crystal	space group	system	theory	remark	result
Ti3Co2Al3	P-62m, hexagonal	neutral titanium-on-aluminum antisite defect, 24-atom simulation cell, with respect to the elemental phases	HSE06	doubtful: it includes the strain energy of another functional's geometry	defect formation enthalpy ΔH_f 1.8 eV
(110)-oriented RbAg3Te2 surface	C2/m, monoclinic	t_film = 13.0 Å	TM	-	CBM depth below vacuum 3.1 eV
Sn3S4Se2	P3m1, trigonal	antimony dopant on a selenium site (site 1 of 2), 1 in every 14 substituted	rVV10	-	energy of substitution 1.6 eV
KBaBi	-	film with its surfaces parallel to the (11-20) planes, about 12 Å thick, with gold in place of the outermost potassium	HSE06	-	calculated bandgap energy 0.0 eV
KLaZr2O6	C2/m, monoclinic	-	HSE06	-	calculated bandgap energy 5.3 eV
ScCu6Si2	P4/mmm, tetragonal	neutral silicon-on-copper antisite defect (12-fold site), 36-atom simulation cell, with respect to the elemental phases	r2SCAN	-	defect formation enthalpy ΔH_f -0.5 eV
Ca2Sn2SeS3	I4/mmm	-	r2SCAN	-	Debye temperature derived from elastic moduli 320.9 K
TiIr3	P63/mmc, hexagonal	molybdenum dopant on a titanium site, 1 in every 6 substituted	PET-OMat-S (machine-learned potential)	-	energy of substitution 0.9 eV
(100)-oriented YHfNi surface	P4/nmm, tetragonal	t_film = 13.3 Å	r2SCAN	-	surface energy 1.7 J/m^2
PdIn6	P4/mmm, tetragonal	neutral indium-on-palladium antisite defect, 28-atom host supercell, Pd-rich regime	r2SCAN+D3(BJ)-ATM+SOC	doubtful: it includes the strain energy of another functional's geometry	defect formation enthalpy ΔH_f 1.5 eV
(100)-oriented Zr3Nb2N5 surface	C2/m, monoclinic	t_film = 13.8 Å	WC	doubtful: it includes the strain energy of another functional's geometry	surface energy 2.8 J/m^2
Mg5Ag6Cd	C2/m, monoclinic	-	HSE06	-	calculated bandgap energy 0.0 eV
Rb2TiF5	Immm	-	PBEsol	-	density of states within about 0.2 eV of the Fermi energy 0.340 states/eV per atom; electron spin polarization in an energy window around E_F 100 %; largest on-site spin moment 0.760 μB
TiTa6Nb2	P-3m1, trigonal	molybdenum dopant on a niobium site, 1 in every 8 substituted	r2SCAN	-	lattice parameter along the a axis 4.640 Å; c 8.609 Å; average distance from the impurity site to the 8 nearest atoms 2.810 Å; atomic volume change ΔΩ/Ω_0 -0.444 %
(10-10)-oriented Pb5SnS4Se2 surface	P-3m1, trigonal	t_film = 3.6 Å	WC	-	ionization potential (IP) 4.0 eV
chalcopyrite CdSiAs2	-	scandium dopant on a cadmium site, 1 in every 8 substituted	LDA	doubtful	total spin moment per cell 0.444 μB; largest on-site spin moment 0.262 μB
Rh3ReAs4	Pm, monoclinic	-	r2SCAN	-	density of states within about 0.4 eV of the Fermi energy 0.438 states/eV per atom
Nb3Co	Pm-3n, cubic	neutral niobium-on-cobalt antisite defect, supercell of 32 atoms	r2SCAN+SOC	-	density of states within about 0.4 eV of the Fermi energy 0.917 states/eV per atom
Ca2RhIn3	P63/mmc, hexagonal	-	HSE06	doubtful: it includes the strain energy of another functional's geometry	ΔH_f -0.6 eV/atom
LaNiO6I	P312, trigonal	-	r2SCAN+rVV10	doubtful	hole effective mass m_h* harmonically averaged over directions 4.038 m₀
V4C2Si	Cmcm	-	HSE06	-	density of states within about 0.4 eV of the Fermi energy 0.405 states/eV per atom
Ru3Co4Ag	P1, triclinic	-	r2SCAN	-	density of states within about 0.4 eV of the Fermi energy 0.981 states/eV per atom; electron spin polarization in an energy window around E_F -26.96 %; largest on-site spin moment 1.974 μB
CdPbAs2	I-42d	neutral Cd vacancy, 32-atom cell, from the pure elements	MACE-MPA-0 (machine-learned potential)	-	defect formation enthalpy ΔH_f 1.7 eV
Ca2SnO4	Pbam	Zr substituting for Ca, 1 in 8	r2SCAN	-	energy of substitution 1.3 eV